Simulation summary

Compound & Case & Theory & Remark & Cl-H distance (broken bond, in the product) [Å] & Cl-H Mayer bond order (broken bond, in the product) & Cu-Cl distance (new bond in the product) [Å] & Cu-Cl Mayer bond order (new bond in the product) & Cu-H distance (new bond in the product) [Å] & Cu-H Mayer bond order (new bond in the product) \\
\hline
gas-phase oxidative addition Cu(hfac) + HCl → CuH(hfac)Cl & hfac: hexafluoroacetylacetonate & ωB97X-D3(BJ) & a species has a lower, rearranged form; a species is a high-lying triplet, not what would really form & 2.84 & 0.05 & 2.10 & 1.10 & 1.91 & 0.29 \\